Computed values

We ran HSE06 on trigonal Bi1 O8 Rb1 W2 [P-3m1, trigonal] and found that its average volume per atom is 21 Å^3/atom.
When monoclinic Co1 K3 Mn1 S3 [Pm, monoclinic] is calculated with r2SCAN, the magnetic moment per atom is 0.3 μB per atom.
We ran HSE06 on cotunnite-type CaH2 and found that its computed smallest direct band-gap energy Eg,dir is 4.88 eV.
When monoclinic B2 O4 Zn1 [P2_1/c, monoclinic] is calculated with r2SCAN, the computed smallest direct band-gap energy Eg,dir is 4.84 eV.
When LaB6 [Pm-3m] is calculated with PBE, the magnetic moment per atom is 0.0 μB per atom.
When Ba2BC2N2(CN) [P21/m] is calculated with r2SCAN, the formation energy per atom is -0.5 eV/atom.
When Li12Ba4La [P-6m2] is calculated with r2SCAN, the magnetic moment per atom is 0.0 μB per atom.
When tetragonal K2 O4 Tc1 [I4/mmm, tetragonal] (double counting: following, kelvin: 600) is calculated with PBEsol+DMFT at 600 K, paramagnetic, the paramagnetic DMFT band gap is 0.0 eV, the DMFT quasiparticle mass enhancement m*/mb is 1.2, the linear specific-heat coefficient γ (DMFT, per f.u.) is 10.4 mJ/(mol K²), the maximum persistent local moment μ_loc (one Cartesian component, paramagnetic DMFT) is 0.3 μB and the largest single-axis instantaneous local moment from dynamical mean-field theory is 1.69 μB.
We ran r2SCAN+rVV10 on trigonal C2 Pt1 Rb2 [P-3m1, trigonal] and found that its bulk modulus B is 43 GPa.
When B4SeS3 [R3m] is calculated with HSE06, the computed VBM–CBM gap is 2.8 eV.
We ran r2SCAN on cubic As1 B1 H2 [P2_13, cubic] and found that its magnetic moment per atom is 0.0 μB per atom.
We ran r2SCAN on monoclinic Na1 S4 Y1 Zr1 [P2/m, monoclinic] and found that its average volume per atom is 24 Å^3/atom.